Calculated properties

Calculations on Hg2ZnTeS2 [Imm2] with PBE yield a G$_{H}$ of 18.04 GPa, a Young's modulus E in the Hill approximation of 48.04 GPa, a highest Γ-point phonon frequency of the simulation cell of 276.3 cm-1, a Hg$_{2}$ZnTe$_{3}$–Hg$_{2}$ZnS$_{3}$ mixing energy (Imm2 endmembers as reference) of 21.57 meV atom⁻¹, a polycrystalline Poisson's ratio ν (Hill average) of 0.332 and a polycrystalline longitudinal elastic wave velocity v$_{l}$ of 3.289 km s⁻¹.